[r²SCAN] amorphous In-Ga-Zn-O (In:Ga:Zn = 2:1:1), O atom (bonded to 2 In, 1 Ga and 1 Zn; 2.52 Å from the defect) at an O vacancy holding one H (charge -1; as H on metal; the missing O was bonded to 2 In and 2 Zn; nearest metals Zn at 1.5 Å, Zn at 2.1 Å, In at 2.5 Å, In at 2.5 Å and In at 2.9 Å) (remark: not checked against measurements; a learned potential made the glass; it may ionize in a larger cell; metals trap two of the electrons, and in HSE06 such forms are almost never as stable as charge +1; includes a lasting rearrangement of the glass; without the cell's charged background, about 0.2 eV higher per unit of positive charge; with the core hole its sign may differ): O 1s binding energy shift in the initial-state approximation, relative to the O mean in the pristine film = 0.27 eV, ΔEB(O 1s, initial state) with respect to the same site in the defect-free cell = 0.01 eV
[r²SCAN] amorphous InGaZnO4 (cooled at 3 K/ps), O atom (bonded to 1 Ga and 3 Zn; 3.97 Å from the defect) at interstitial H (charge -1; as H on metal; nearest metals Zn at 1.8 Å, In at 1.9 Å, Zn at 2.5 Å, In at 3.4 Å and Zn at 3.5 Å) (remark: not checked against measurements; a learned potential made the glass; usually not the lowest form at this charge; includes a lasting rearrangement of the glass; without the cell's charged background, about 0.2 eV higher per unit of positive charge; with the core hole its sign may differ): O 1s binding energy shift in the initial-state approximation, relative to the O mean in the pristine film = -0.36 eV, ΔEB(O 1s, initial state) with respect to the same site in the defect-free cell = 0.04 eV
[r²SCAN] amorphous In-Ga-Zn-O (In:Ga:Zn = 4:2:3), O atom (bonded to 3 Ga and 1 Zn; 3.95 Å from the defect) at interstitial H (charge +1; as a hydroxyl; nearest metals Zn at 2.5 Å, In at 2.6 Å, In at 2.9 Å, In at 3.1 Å and Ga at 3.2 Å) (remark: not checked against measurements; a learned potential made the glass; without the cell's charged background, about 0.2 eV higher per unit of positive charge; with the core hole its sign may differ): O 1s binding energy shift in the initial-state approximation, relative to the O mean in the pristine film = 0.21 eV, ΔEB(O 1s, initial state) with respect to the same site in the defect-free cell = -0.02 eV
[r²SCAN] amorphous InGaO_x (In/Ga = 1/2), O atom (bonded to 2 In and 1 Ga; 3.53 Å from the defect) at an O vacancy (charge 0; the missing O was bonded to 4 In; nearest metals In at 1.9 Å, In at 2.1 Å, In at 2.2 Å, Ga at 3.3 Å and In at 3.6 Å) (remark: not checked against measurements; a learned potential made the glass; with the core hole its sign may differ): O 1s binding energy shift in the initial-state approximation, relative to the O mean in the pristine film = -0.46 eV, ΔEB(O 1s, initial state) with respect to the same site in the defect-free cell = -0.21 eV
[r²SCAN] amorphous In-Ga-Zn-O (In:Ga:Zn = 5:1:3), O atom (bonded to 4 In; 2.65 Å from the defect) at interstitial H (charge +1; as a hydroxyl; nearest metals In at 2.5 Å, In at 2.5 Å, In at 3.0 Å, In at 3.0 Å and In at 3.0 Å) (remark: not checked against measurements; a learned potential made the glass; without the cell's charged background, about 0.2 eV higher per unit of positive charge; with the core hole its sign may differ): O 1s binding energy shift in the initial-state approximation, relative to the O mean in the pristine film = 0.01 eV, ΔEB(O 1s, initial state) with respect to the same site in the defect-free cell = -0.05 eV
[r²SCAN] amorphous In-Ga-Zn-O (In:Ga:Zn = 2:1:2), O atom (bonded to 1 In and 3 Zn; 3.97 Å from the defect) at interstitial H (charge -1; as H on metal; nearest metals Zn at 1.5 Å, Zn at 1.9 Å, Zn at 2.3 Å, In at 2.7 Å and Zn at 3.3 Å) (remark: not checked against measurements; a learned potential made the glass; usually not the lowest form at this charge; includes a lasting rearrangement of the glass; without the cell's charged background, about 0.2 eV higher per unit of positive charge; with the core hole its sign may differ): O 1s binding energy shift in the initial-state approximation, relative to the O mean in the pristine film = 0.01 eV, ΔEB(O 1s, initial state) with respect to the same site in the defect-free cell = -0.52 eV
[r²SCAN] amorphous GaZnO_x (Ga/Zn = 1/2), O atom (neighbours Ga at 1.81 Å (which has 4 O), Zn at 1.91 Å (4 O), Zn at 1.93 Å (4 O); 3.76 Å from the defect) at an O vacancy (charge 0; the missing O was bonded to 2 Ga and 1 Zn; nearest metals Ga at 1.6 Å, Ga at 1.6 Å, Zn at 2.9 Å, Zn at 3.4 Å and Zn at 3.4 Å) (remark: not checked against measurements; a learned potential made the glass; includes a lasting rearrangement of the glass; with the core hole its sign may differ): O 1s binding energy shift in the initial-state approximation, relative to the O mean in the pristine film = 0.04 eV, ΔEB(O 1s, initial state) with respect to the same site in the defect-free cell = -1.00 eV
[r²SCAN] amorphous Ga2O3, O atom (bonded to 3 Ga; 3.52 Å from the defect) (the lower in shift of 2 such) at an O vacancy (charge +2; the missing O was bonded to 3 Ga; nearest metals Ga at 1.9 Å, Ga at 2.0 Å, Ga at 2.1 Å, Ga at 2.7 Å and Ga at 2.9 Å) (remark: not checked against measurements; a learned potential made the glass; without the cell's charged background, about 0.2 eV higher per unit of positive charge; with the core hole its sign may differ): O 1s binding energy shift in the initial-state approximation, relative to the O mean in the pristine film = -0.01 eV, ΔEB(O 1s, initial state) with respect to the same site in the defect-free cell = -0.43 eV
[r²SCAN] amorphous In-Ga oxide (In:Ga = 3:1), O atom (bonded to 2 In and 2 Ga; 2.89 Å from the defect) at an O vacancy (charge +2; the missing O was bonded to 3 In; nearest metals In at 2.3 Å, In at 2.4 Å, In at 2.5 Å, In at 2.8 Å and Ga at 3.7 Å) (remark: not checked against measurements; a learned potential made the glass; without the cell's charged background, about 0.2 eV higher per unit of positive charge; with the core hole its sign may differ): O 1s binding energy shift in the initial-state approximation, relative to the O mean in the pristine film = 0.24 eV, ΔEB(O 1s, initial state) with respect to the same site in the defect-free cell = 0.13 eV
[r²SCAN] amorphous InGaO_x (In/Ga = 1/5), O atom (bonded to 2 In and 2 Ga; 2.69 Å from the defect) at an O vacancy (charge 0; the missing O was bonded to 1 In and 3 Ga; nearest metals Ga at 1.3 Å, In at 2.2 Å, Ga at 2.4 Å, Ga at 3.0 Å and In at 3.5 Å) (remark: not checked against measurements; a learned potential made the glass; with the core hole its sign may differ): O 1s binding energy shift in the initial-state approximation, relative to the O mean in the pristine film = 0.20 eV, ΔEB(O 1s, initial state) with respect to the same site in the defect-free cell = -0.11 eV
[r²SCAN] amorphous In-Ga-Zn-O (In:Ga:Zn = 3:1:2), O atom (bonded to 3 In and 1 Zn; 3.78 Å from the defect) at an O vacancy (charge 0; the missing O was bonded to 4 In; nearest metals In at 1.7 Å, In at 2.1 Å, In at 2.2 Å, In at 2.4 Å and Ga at 3.4 Å) (remark: not checked against measurements; a learned potential made the glass; includes a lasting rearrangement of the glass; with the core hole its sign may differ): O 1s binding energy shift in the initial-state approximation, relative to the O mean in the pristine film = -0.10 eV, ΔEB(O 1s, initial state) with respect to the same site in the defect-free cell = -0.12 eV
[r²SCAN] amorphous form of In2O3, O atom (bonded to 4 In; 2.78 Å from the defect) (the lower in shift of 2 such) at interstitial H (charge -1; as H on metal; nearest metals In at 1.8 Å, In at 2.3 Å, In at 2.5 Å, In at 2.5 Å and In at 3.2 Å) (remark: not checked against measurements; a learned potential made the glass; usually not the lowest form at this charge; without the cell's charged background, about 0.2 eV higher per unit of positive charge; with the core hole its sign may differ): O 1s binding energy shift in the initial-state approximation, relative to the O mean in the pristine film = -0.06 eV, ΔEB(O 1s, initial state) with respect to the same site in the defect-free cell = -0.17 eV
[r²SCAN] amorphous In-Ga-Zn-O (In:Ga:Zn = 1:1:2), O atom (bonded to 4 In; 3.65 Å from the defect) at an O vacancy (charge 0; the missing O was bonded to 2 In and 2 Zn; nearest metals Zn at 1.7 Å, In at 1.7 Å, In at 2.3 Å, Zn at 3.0 Å and Ga at 3.5 Å) (remark: not checked against measurements; a learned potential made the glass; the structure isn't a minimum in HSE06; with the core hole its sign may differ): O 1s binding energy shift in the initial-state approximation, relative to the O mean in the pristine film = 0.03 eV, ΔEB(O 1s, initial state) with respect to the same site in the defect-free cell = -0.10 eV
[r²SCAN] amorphous In-Ga-Zn-O (In:Ga:Zn = 1:3:6), O atom (bonded to 4 Zn; to 1 Ga and 3 Zn without the defect; 2.65 Å from the defect) at an O vacancy (charge +2; the missing O was bonded to 1 Ga and 3 Zn; nearest metals Zn at 2.0 Å, Zn at 2.5 Å, Zn at 2.7 Å, Ga at 2.8 Å and Ga at 3.1 Å) (remark: not checked against measurements; a learned potential made the glass; includes a lasting rearrangement of the glass; without the cell's charged background, about 0.2 eV higher per unit of positive charge; with the core hole its sign may differ): O 1s binding energy shift in the initial-state approximation, relative to the O mean in the pristine film = -0.07 eV, ΔEB(O 1s, initial state) with respect to the same site in the defect-free cell = -0.58 eV
[r²SCAN] amorphous In-Ga-Zn oxide (In:Ga:Zn = 10:1:1), O atom (bonded to 3 In and 1 Zn; 2.90 Å from the defect) at interstitial H (charge +1; as a hydroxyl; nearest metals Zn at 2.2 Å, In at 2.6 Å, In at 2.7 Å, In at 2.8 Å and In at 2.9 Å) (remark: not checked against measurements; a learned potential made the glass; without the cell's charged background, about 0.2 eV higher per unit of positive charge; with the core hole its sign may differ): O 1s binding energy shift in the initial-state approximation, relative to the O mean in the pristine film = -0.19 eV, ΔEB(O 1s, initial state) with respect to the same site in the defect-free cell = 0.20 eV
[r²SCAN] amorphous In-Ga-Zn-O (In:Ga:Zn = 2:2:1), O atom (bonded to 2 In and 1 Ga; 3.84 Å from the defect) at interstitial H (charge -1; as a hydroxyl; nearest metals Ga at 2.7 Å, Zn at 2.7 Å, In at 2.9 Å, In at 2.9 Å and In at 3.1 Å) (remark: not checked against measurements; a learned potential made the glass; metals trap two of the electrons, and in HSE06 such forms are almost never as stable as charge +1; without the cell's charged background, about 0.2 eV higher per unit of positive charge; with the core hole its sign may differ): O 1s binding energy shift in the initial-state approximation, relative to the O mean in the pristine film = 0.20 eV, ΔEB(O 1s, initial state) with respect to the same site in the defect-free cell = -0.04 eV